Computed values

| Compound | Functional | Result |
|---|---|---|
| BaO (100)/Ge (100) | r2SCAN+rVV10 | shortest distance across 1.98 Å; interface dipole -3.67 eV |
| BaS3 (100)/K2PtS2 (011) | r2SCAN+rVV10 | work of separation 0.300 J/m²; shortest distance across 3.05 Å; interface dipole 0.777 eV |